With PBE, we obtain for WSiC2 (space group Pm) (uniaxial strain ∥ [010]: +1%) a lattice parameter along the a axis of 5.678 Å, a cell length b of 3.178 Å, a lattice parameter c of 13.14 Å, a D_calc of 8.267 g cm⁻³, an average nearest-neighbor distance of 1.918 Å and a shortest Si–neighbor distance in the first coordination shell of 1.843 Å.